DFT results

compound; space group; system; functional; remark; isotropic HFCC of ²⁹Si [MHz]; b(²⁹Si) (A∥ = a + 2b) [MHz]
diamond cubic Si; Fd-3m; Zn on Si's site next to a vacancy of Si, charge -1, spin 1/2, about Cs symmetry, nucleus: Si with 3 Si at 2.36 to 2.40 Å and 1 Zn at 2.72 Å, 4.13 Å from the atom with the most spin, mean of 2 alike; PBEsol on HSE06 geometries; "rough, as it's sensitive to the k-mesh; the isotropic part lacks core polarization"; -51.0; -3.72